First-principles data

- 4H-SiC [P63mc], Mg on Si's site next to vanadium (V, which isn't a vacancy) on Si's site, 4H polytype, charge 0, Cs symmetry: r²SCAN average distance between the defect Mg and its 4 neighbouring C atoms in a supercell of 96 lattice sites sampled at a single k-point 2.099 angstrom, net spin magnetic moment 1 μB